Computed values

Crystal  Symmetry  Case  Functional  Remark  Formation energy E_f [eV]
Ru₅CoAl₆ intermetallic  P4/mmm  V_Ru⁰ defect (site 2 of 3), 24-atom supercell, elemental reference states  PBEsol  -  1.44
ScRuPtSn intermetallic  I4̄m2  Ru_Sc⁰ defect, 32-atom supercell, elemental reference states  rev-vdW-DF2  doubtful: it includes the strain energy of another functional's geometry  3.17
Zr₂Cu₂GeSiAs₂  P4̄m2  As_Cu⁰ defect (site 2 of 2), 32-atom supercell, elemental reference states  SevenNet-0 (machine-learned potential)  -  1.61
HfWZn₄ intermetallic  F4̄3m  Zn_W⁰ defect, 24-atom supercell, elemental reference states  LDA  doubtful: it includes the strain energy of another functional's geometry  -0.39
AcCuTeO6  P312  neutral O vacancy, 27-atom cell, from the pure elements  HSE06  doubtful: two programs disagree under PBEsol  1.06
strontium iron oxide (SrFe₁₂O₁₉)  P6₃/mmc  V_O⁰ defect (site 5 of 5), 64-atom supercell, elemental reference states  BEEF-vdW  doubtful: it includes the strain energy of another functional's geometry  2.48
Mg5Y  R32  neutral Mg-on-Y antisite, 24-atom cell, Mg-rich  PBEsol  -  -0.03
BaLaCuS₂Se  Cmcm  Se_S⁰ defect, 36-atom supercell, elemental reference states  PET-MAD-S 1.6 (machine-learned potential)  -  0.27